compound & symmetry & method & result \\
\hline
LaBiMn2O6 & Pmc21 & r²SCAN+U & mean electron mass 1.10 electron masses \\
Na$_{3}$Ni$_{5}$O$_{10}$ & P-1, No. 2 & r²SCAN+U & electron density of states mass 3.7 m_e; effective density of conduction states at 300 K 1.8e+20 per cm³; distance to the next conduction band of its spin 0.04 eV; hole mass 28 m_e; hole density of states mass 17 m_e; effective density of valence states at 300 K 1.7e+21 per cm³ \\
AgIn2S3Cl & R-3m & r²SCAN shifted to the HSE06 gap & refractive index at 589 nm (across c) 2.72; refractive index at 589 nm (along c) 2.46 \\
Mo$_{6}$S$_{8}$Sc & R-3, No. 148 & r²SCAN & absorption of a small sphere in water (400 to 700 nm) 8.6 μm²/μm³; absorption of a small sphere in water (700 to 1350 nm) 2.2 μm²/μm³ \\
PdSb$_{2}$Sr & Cmcm, No. 63 & r²SCAN+rVV10 & interband ε2 (3 eV) 8.5; interband ε2 (5 eV) 7.9 \\
Mg14GaSn & Amm2 & r²SCAN & electrons per atom (filled shells, Sn 5p) 3.8; band centre from the Fermi level (filled shells, Sn 5p) -3.02 eV \\
CsF$_{5}$Ru & C2/c, No. 15 & r²SCAN & electron density of states mass 25 m_e; effective density of conduction states at 300 K 3.2e+21 per cm³; distance to the next conduction band of its spin 0.00 eV; hole mass 10 m_e; hole density of states mass 17 m_e; effective density of valence states at 300 K 1.8e+21 per cm³ \\
F$_{5}$FeSr & C2/c, No. 15 & r²SCAN+U shifted to the HSE06 gap & onset of direct absorption at 1 per μm 5.77 eV; calculated onset above band gap 0.81 eV; onset of direct absorption at 10 per μm 6.18 eV; direct absorption at 589 nm 0.00 per μm; efficiency of an ideal solar cell 0.5 μm thick by direct absorption 0.0 % \\